According to SCAN, Ir<sub>6</sub>RuTi in P4/mmm has a density of states within about 0.2 eV of the Fermi level of 0.721 states/eV per atom.

At the r²SCAN level, AlCuSe<sub>4</sub>Si in I-4 shows a density of 4.432 g/cm³, a mean distance to the nearest neighbour of 2.327 Å, a lattice constant a of 5.627 Å, a lattice constant c of 10.28 Å and a mean distance from the Al site to its 4 nearest neighbours of 2.408 Å. Experiment gives AlCuSe4Si (tetragonal) a density of 4.23 g/cm³.

At the r²SCAN level, C<sub>7</sub>Hf<sub>3</sub>Si<sub>4</sub> in R3m shows a mean electronic relative permittivity of 10.53 and a long-wavelength refractive index (mean over directions) of 3.244.

According to r²SCAN+D3(BJ)-ATM, CaCl<sub>8</sub>Sr<sub>3</sub> in I4/mmm has a volume of 27.3 Å³/atom.

At the MACE-MPA-0 (machine-learned potential) level, C<sub>4</sub>Hf<sub>3</sub>Mg in Pm-3m shows a longitudinal speed of sound in a polycrystal of 6.245 km/s, a transverse speed of sound in a polycrystal of 3.678 km/s and an elastic Debye temperature of 523.0 K.

According to PBEsol, wolframite-type ScTaO4 in P2/c has a lowest optical phonon at the zone centre (negative if imaginary) of 112.7 cm⁻¹, a mean lattice thermal conductivity at 300 K of 8.425 W/(m K) and a mean lattice thermal conductivity at 300 K with a single isotope of each element of 8.428 W/(m K).

According to r²SCAN, InTe-I has a lattice constant a of 8.599 Å, a lattice constant c of 7.208 Å, a density of 6.042 g/cm³, a mean distance to the nearest neighbour of 3.024 Å and a mean distance from In to its 4 nearest neighbours of 3.225 Å. In the lab, it shows a = 8.44, c = 7.13 Å (TlSe type) and a density of 6.29 g/cm³ (tetragonal).

According to MS1, AsMg<sub>2</sub>PSr in Cm has a volume of 24.4 Å³/atom.

According to PBEsol, Ag<sub>3</sub>NaSe<sub>4</sub>Zr in P-43m (-1% biaxial strain parallel to (111)) has a volume of 26.7 Å³/atom.

At the BEEF-vdW level, Ag<sub>3</sub>ScY<sub>2</sub> in P4/mmm shows a density of states within about 0.2 eV of the Fermi level of 0.755 states/eV per atom.

According to HSE06, AlFeMnMo in P4mm has a bulk modulus of 235 GPa.

At the SCAN level, AsAuBa<sub>2</sub> in R-3m (remark: doubtful: it includes the strain energy of another functional's geometry) shows an energy of formation of -1.09 eV/atom.